Computed values

anti-CdI2-type ditantalum carbide | PBEsol | density of states within about 0.2 eV of the Fermi energy 0.232 states/eV per atom | average band velocity magnitude at EF 4.414 10⁵ m/s | orientationally averaged unscreened plasma frequency 3.588 eV | intraband plasma frequency ωp (E ∥ ab) 3.457 eV | ωp ∥ c 3.838 eV | ⟨ρλ⟩ (orientational average) 22.69 10⁻¹⁶ Ω m²
cubic TiSi (titanium monosilicide) [Fm-3m] | PW91 | density of states within about 0.2 eV of the Fermi energy 0.299 states/eV per atom | average band velocity magnitude at EF 3.415 10⁵ m/s